Computed values

Formula & Symmetry & Method & Result & lab value \\
\hline
Fe$_2$AlS$_4$ & Fd-3m & DFT (r2SCAN) & mass density 3.48 g/cm³; energy above the lowest-energy combination of other phases 75 meV per atom; crystal binding energy relative to isolated atoms 4.27 eV/atom; total density of states (TDOS) at E$_F$ 0.66 per eV per atom & - \\
HgZnTe2 & Pna21 & DFT (r2SCAN) & mass density 6.81 g/cm³; energy above the lowest-energy combination of other phases 10 meV per atom; crystal binding energy relative to isolated atoms 1.99 eV/atom & - \\
Fe2Pd & Cmcm & DFT (r2SCAN) & mass density 9.12 g/cm³; energy above the lowest-energy combination of other phases 58 meV per atom; crystal binding energy relative to isolated atoms 4.51 eV/atom; total density of states (TDOS) at E$_F$ 0.68 per eV per atom & - \\
ScZr2Nb12 & I4/mmm & DFT (r2SCAN) & mass density 7.74 g/cm³; energy above the lowest-energy combination of other phases 34 meV per atom; crystal binding energy relative to isolated atoms 6.14 eV/atom; total density of states (TDOS) at E$_F$ 1.41 per eV per atom & - \\
BaGaO$_3$ & Cmcm & DFT (r2SCAN) & mass density 6.15 g/cm³; energy above the lowest-energy combination of other phases 183 meV per atom; crystal binding energy relative to isolated atoms 4.84 eV/atom & - \\
Cs$_2$TiSnMo$_2$O$_8$(AsO$_4$)$_2$ & P-1 & DFT (r2SCAN) & mass density 3.99 g/cm³; energy above the lowest-energy combination of other phases 31 meV per atom; crystal binding energy relative to isolated atoms 5.04 eV/atom & - \\
BN & F-43m & DFT (r2SCAN) & mass density 3.50 g/cm³; crystal binding energy relative to isolated atoms 6.81 eV/atom & density = 3.49 g/cm³ (cubic (c-BN)), cohesive energy = 6.7 eV per atom (zincblende) \\
ThNiPb & F-43m & DFT (r2SCAN) & mass density 11.37 g/cm³; energy above the lowest-energy combination of other phases -102 meV per atom; crystal binding energy relative to isolated atoms 5.04 eV/atom & - \\
AgSi2BP4 & I-42m & DFT (r2SCAN) & mass density 3.65 g/cm³; energy above the lowest-energy combination of other phases 73 meV per atom; crystal binding energy relative to isolated atoms 4.16 eV/atom & - \\
gamma-LiV$_2$O$_5$ & - & r²SCAN+U & mass density 3.39 g/cm³; energy above the lowest-energy combination of other phases 20 meV per atom & - \\
TiS$_3$ & P2$_1$/m & r²SCAN+rVV10 & mass density 3.22 g/cm³; energy above the lowest-energy combination of other phases -25 meV per atom; crystal binding energy relative to isolated atoms 4.70 eV/atom & density = 3.22 g/cm³ (pycnometry) \\
3R-CaSi$_2$ & R-3m & rev-vdW-DF2 & mass density 2.40 g/cm³; energy above the lowest-energy combination of other phases -16 meV per atom; total density of states (TDOS) at E$_F$ 0.24 per eV per atom & CaSi2 (C12, R-3m): density = 2.5 g/cm³ \\
W$_4$FeB$_4$ & Immm & DFT (r2SCAN) & mass density 14.65 g/cm³; energy above the lowest-energy combination of other phases 39 meV per atom; crystal binding energy relative to isolated atoms 7.15 eV/atom; total density of states (TDOS) at E$_F$ 0.30 per eV per atom & - \\
In$_2$Al$_2$Bi$_3$As & Cmm2 & DFT (r2SCAN) & mass density 6.28 g/cm³; crystal binding energy relative to isolated atoms 2.83 eV/atom; total density of states (TDOS) at E$_F$ 0.00 per eV per atom & - \\
PtV2Se6 & C2/m & r²SCAN+rVV10 & mass density 7.01 g/cm³; energy above the lowest-energy combination of other phases 89 meV per atom; crystal binding energy relative to isolated atoms 4.21 eV/atom; total density of states (TDOS) at E$_F$ 0.21 per eV per atom & - \\
PtInSe3 & P-3m1 & rev-vdW-DF2 & mass density 7.58 g/cm³; energy above the lowest-energy combination of other phases 48 meV per atom & - \\
BaCr$_2$Si$_2$O$_7$ & Pnma & r²SCAN+U & mass density 4.16 g/cm³; energy above the lowest-energy combination of other phases 30 meV per atom & - \\
In4Ga3Al3O12N2 & P-6m2 & DFT (r2SCAN) & mass density 6.03 g/cm³; energy above the lowest-energy combination of other phases 36 meV per atom; crystal binding energy relative to isolated atoms 5.12 eV/atom & - \\
Zn$_2$SnN$_3$ & Cmc2$_1$ & r²SCAN+rVV10 & mass density 6.33 g/cm³; energy above the lowest-energy combination of other phases 186 meV per atom; crystal binding energy relative to isolated atoms 3.45 eV/atom; total density of states (TDOS) at E$_F$ 0.43 per eV per atom & - \\
Ni$_3$B$_7$O$_{13}$I & R3c & r²SCAN+U & mass density 4.41 g/cm³; energy above the lowest-energy combination of other phases -38 meV per atom & - \\
Pd3S2 & R32 & DFT (r2SCAN) & mass density 7.41 g/cm³; energy above the lowest-energy combination of other phases 114 meV per atom; crystal binding energy relative to isolated atoms 3.92 eV/atom; total density of states (TDOS) at E$_F$ 0.36 per eV per atom & - \\
NaAl(CN$_2$)$_2$ & Pnma & r²SCAN+rVV10 & mass density 1.99 g/cm³; energy above the lowest-energy combination of other phases 84 meV per atom; crystal binding energy relative to isolated atoms 5.51 eV/atom & - \\
RhVO4 & C2/m & r²SCAN+U & mass density 4.95 g/cm³; energy above the lowest-energy combination of other phases 23 meV per atom & - \\
CdZnSb4 & P41 & r²SCAN+rVV10 & mass density 5.60 g/cm³; energy above the lowest-energy combination of other phases 30 meV per atom; crystal binding energy relative to isolated atoms 2.39 eV/atom & - \\
BaCa2Te3 & P-3m1 & DFT (r2SCAN) & mass density 4.60 g/cm³; energy above the lowest-energy combination of other phases 26 meV per atom; crystal binding energy relative to isolated atoms 4.13 eV/atom & - \\
RbLiScIn3Te6 & R3m & DFT (r2SCAN) & mass density 5.63 g/cm³; energy above the lowest-energy combination of other phases 78 meV per atom; crystal binding energy relative to isolated atoms 3.11 eV/atom; total density of states (TDOS) at E$_F$ 0.14 per eV per atom & - \\
pyrochlore Y2Hf2O7 & Fd-3m & DFT (r2SCAN) & mass density 7.51 g/cm³; energy above the lowest-energy combination of other phases 34 meV per atom; crystal binding energy relative to isolated atoms 7.55 eV/atom & - \\
Fe2GeS4 & I-42m & DFT (r2SCAN) & mass density 3.56 g/cm³; energy above the lowest-energy combination of other phases 18 meV per atom; crystal binding energy relative to isolated atoms 4.05 eV/atom & - \\
NiCr$_2$O$_7$ & P2$_1$/c & r²SCAN+U & mass density 3.00 g/cm³; energy above the lowest-energy combination of other phases 23 meV per atom & - \\
rocksalt TaC & Fm-3m & DFT (r2SCAN) & mass density 14.43 g/cm³; energy above the lowest-energy combination of other phases -30 meV per atom; crystal binding energy relative to isolated atoms 8.44 eV/atom; total density of states (TDOS) at E$_F$ 0.30 per eV per atom & density = 14.5 g/cm³ (cubic, 293 K), cohesive energy = 8.51 eV per atom (cubic, atomization energy from thermochemical data at 298 K) \\
NiCo$_2$O$_4$ & Imma & DFT (r2SCAN) & mass density 6.04 g/cm³; energy above the lowest-energy combination of other phases 12 meV per atom; crystal binding energy relative to isolated atoms 4.93 eV/atom; total density of states (TDOS) at E$_F$ 0.37 per eV per atom & NiCo2O4 (spinel, Fd-3m): density = 5.99 g/cm³ (powder, theoretical (X-ray) density) \\
Ta3C2 & R-3c & DFT (r2SCAN) & mass density 14.73 g/cm³; energy above the lowest-energy combination of other phases 61 meV per atom; crystal binding energy relative to isolated atoms 8.42 eV/atom; total density of states (TDOS) at E$_F$ 0.50 per eV per atom & - \\